Calculated properties

compound, space group, method, remark, energy of mixing from Ba2LaTaO6 and Sr2LaTaO6 in the C2/m structure [meV/atom]
BaSrLaTaO6, Cm, SCAN, doubtful: it includes the strain energy of another functional's geometry, 5.364